Calculated properties

crystal & symmetry & system & theory & calculated direct gap E$_g$,dir [eV] & measured \\
\hline
Rb2PdF6 & Fm-3m & - & PBEsol+SOC & 2.162 & - \\
α-tungstic oxide & P4/ncc, No. 130 & - & HSE06@PBE & 2.751 & WO3 (P21/c): smallest direct gap = 3.5 eV (direct optical gap, photoelectrochemical) \\
GeSi$_2$N$_4$ & Pm, No. 6 & -0.8% (100) biaxial strain & GGA-PBE & 3.531 & - \\
SrAl$_2$TiO$_6$ & P4/mmm, No. 123 & cell parameters taken from SrAl$_2$ZrO$_6$ & r²SCAN & 0.992 & - \\
TiO$_2$ (titania) & P3$_2$21, No. 154 & +2.4% biaxial strain in (11$\bar{2}$0), no Poisson relaxation & HSE & 4.840 & unstrained TiO2 (anatase, I41/amd): smallest direct gap = 3.5 eV \\
PbSbAsO$_6$ & P$\bar{3}$1c, No. 163 & -2.4% (0001) biaxial strain & HSE06@PBE & 3.986 & - \\
Pb3SeTe2 & P-3m1 & - & PBE0 & 1.660 & - \\
GeSiN$_2$O & Cm, No. 8 & -2.4% (100) biaxial strain & GGA-PBE & 3.587 & - \\
Ba$_2$TiSnO$_6$ & P4/mmm, No. 123 & -2.4% biaxial strain in (100), no Poisson relaxation & GGA-PBE & 2.131 & - \\
ordered Sn$_{0.25}$Ge$_{0.25}$Si$_{0.5}$O$_2$ & P2/m, No. 10 & - & HSE06@PBE & 4.388 & - \\
Y$_3$TaO$_7$ & Cmcm, No. 63 & +2% biaxial strain in (001), no Poisson relaxation & revPBE & 3.623 & - \\
2H-tungsten diselenide & - & - & HSE06@PBE & 1.955 & smallest direct gap = 1.78 eV (2H, single crystal, 117 K, A exciton series limit, n = 2 to 5, thickness above 200 nm, exciton absorption series) \\